First-principles data

1. carbon interstitial (C_i) in the vicinity of the Al2O3–4H-SiC(0001) interface, C-face (000-1) 4H-SiC/a-Al2O3 interface 2, 4.0 Å on the Al2O3 side, bonded to 1 Al + 2 O in the +2 state and to 5 Al in the -4 state: HSE06 hybrid DFT (remark: one site in one model; a metastable level; includes a wider rearrangement of the stack; not converged with the cell's size; this method missed its lab check) Fermi level above the 4H-SiC VBM at which charge states +1 and 0 have equal formation energy 0.61 eV, +1/0 transition level below the CBM of 4H-SiC 2.53 eV, Fermi level above the amorphous Al2O3 VBM at which charge states +1 and 0 have equal formation energy 2.68 eV, depth of the (+1/0) defect level below the conduction band edge of amorphous Al2O3 2.75 eV
2. carbon interstitial near the interface of nitrided SiO2 on polar 4H-SiC surfaces, 0.6 Å into the amorphous SiO2 from interface 2, the C face, (000-1), of 4H-SiC against nitrided SiO2, bonded to 1 C + 3 Si at charge +2, bonded to 1 C + 2 Si at charge -4: TASK (remark: one site in one model; one charge is only metastable; includes a wider rearrangement of the stack; its rebonding leaves an atom further out short of a bond; the defect moves or rebonds away from this site; not converged with the cell's size; the same calculation in HSE06 missed its lab check) Fermi level above the 4H-SiC VBM at which charge states -1 and -3 have equal formation energy 3.09 eV, Fermi level above the 4H-SiC VBM at which charge states -2 and -3 have equal formation energy 3.13 eV, Fermi level above the 4H-SiC VBM at which charge states -3 and -4 have equal formation energy 3.93 eV